Computed values

Crystal, Symmetry, measured, Functional, Direction-averaged linear CTE at 300 K (MLIP) [10⁻⁶/K], Mean linear thermal expansion coefficient from 300 to 1000 K predicted by a machine-learning potential [10⁻⁶/K], Thermodynamic Grüneisen parameter at 300 K computed with a machine-learned interatomic potential, Thermal pressure coefficient αK_T at 300 K (MLIP) [MPa/K], Linear thermal expansion coefficient along the a axis at 300 K from a machine-learning potential [10⁻⁶/K], "α_b (300 K, MLIP) [10⁻⁶/K]"
marcasite-type OsSb2, -, -, "a learned potential, quasi-harmonic to first order, on a structure that the potential relaxed and DFT didn't", 6.2, 6.4, 1.42, 2.63, 6.6, 6.1
Cu1 In1 Mn2 Te4, No. 121, -, "a learned potential, quasi-harmonic to first order, on a structure that the potential relaxed and DFT didn't", 5.8, 6.2, 0.62, 0.80, 7.7, 7.7
Cs2 F6 Mn1 Sr1, No. 225, -, "a learned potential, quasi-harmonic to first order, on a structure that the potential relaxed and DFT didn't", 15.0, 16.1, 1.24, 2.57, 15.0, 15.0
CrO2, Pbcn, "CrO2 (rutile, P42/mnm): linear thermal expansion coefficient = -15 10⁻⁶/K (along c, 298 K), linear thermal expansion coefficient = 18.7 10⁻⁶/K (in the basal plane, 298 K)", "a learned potential, quasi-harmonic to first order, on a structure that the potential relaxed and DFT didn't", 7.0, 8.8, 1.50, 4.92, 10.6, 8.2
Cu1 Sn1, No. 194, -, "a learned potential, quasi-harmonic to first order, on a structure that the potential relaxed and DFT didn't", 16.2, 16.6, 1.96, 4.24, 16.8, 16.8
La3Co8, Im-3m, -, "a learned potential, quasi-harmonic to first order, on a structure that the potential relaxed and DFT didn't", 13.7, 14.1, 1.46, 3.56, 13.7, 13.7
Ga4 Mg3 Nb1 Ni8, No. 221, -, "a learned potential, quasi-harmonic to first order, on a structure that the potential relaxed and DFT didn't", 14.7, 15.4, 1.98, 5.93, 14.7, 14.7
Mn5 N5 Ni1, No. 123, -, "a learned potential, quasi-harmonic to first order, on a structure that the potential relaxed and DFT didn't", 12.8, 14.9, 1.67, 5.92, 14.7, 14.7